Computed values

Mg2Ir3Ge [Cmmm] by r2SCAN → net magnetic moment 0.00 μB per atom
Li4WO5 [#2] by r2SCAN+U → net magnetic moment 0.00 μB per atom
TlAs2O6 [#162] by r2SCAN → formation energy -1.18 eV per atom
RaBa [#227] by isotropic Eliashberg theory in PBEsol → superconducting temperature by isotropic Eliashberg theory 0.0 K
Hg3TiGeF10 [#4] by r2SCAN → formation energy -2.48 eV per atom
La(N3)3 [#2] by r2SCAN → volume 19.7 Å³ per atom
K2LiAlP2 [#72] by DD-RSH-CAM → calculated excess of the least direct gap over the band gap by DD-RSH-CAM 0.36 eV
Zr5Sn2C3 [#166] by r2SCAN+rVV10 → net magnetic moment 0.00 μB per atom
PbBi2S4 [#74] by r2SCAN+rVV10 → formation energy -0.47 eV per atom
TaVOs [I4mm] by r2SCAN → density 15.58 g/cm³, cohesive energy 7.27 eV/atom, states at Fermi level 0.62 per eV per atom
AgIn2Se3I [#1] by r2SCAN+rVV10 → formation energy -0.53 eV per atom
Ba2BiPaO6 [#148] by r2SCAN (remark: or more) → mean electron effective mass 50.00 electron masses
SnICl [#74] by r2SCAN+rVV10 → density 4.20 g/cm³, energy above competing phases 92 meV/atom, cohesive energy 2.87 eV/atom
SrPtN [#123] by rev-vdW-DF2 → formation energy -0.78 eV per atom
AlSCl [#62] by r2SCAN+rVV10 → volume 24.2 Å³ per atom
ZnSnP2 [#26] by a calculation of effective masses (r2SCAN on HSE06's structure, without spin-orbit coupling) → hole mass in the lightest direction 0.46 mₑ, hole mass in the heaviest direction 0.97 mₑ, holes' distance to the next band at their edge 0.03 eV, electrons' least distance to the next band, among the states near their edge 0.04 eV, holes' least distance to the next band, among the states near their edge 0.00 eV, mean mass of the heavier carrier in r2SCAN 0.62 mₑ